Computed values

Calculations on AgNiAl₂ (space group R3m) with EAM (force field) (remark: doubtful: it relaxed to a cell whose proportions differ from the given one's by over 8%; without LO-TO splitting) yield a highest optical phonon frequency at Γ of 287 cm⁻¹.

Calculations on Al₆N₅P (space group Cm) (at the lattice parameters of Ga₆N₅P) with DFT-HSE06 yield a calculated VBM–CBM gap of 1.25 eV.

With DFT-PBEsol, we obtain for AlTaO₄ (space group I-4m2) (at the lattice parameters of ScTaO₄) a ⟨d_NN⟩ of 2.027 Å and an average of the 6 shortest interatomic distances from the Al site of 2.039 Å.

Calculations on calcite LuBO3 (space group R-3c) (+1% biaxial strain in the (0001) plane) with DFT-PBEsol yield an electron band mass of 0.45 mₑ.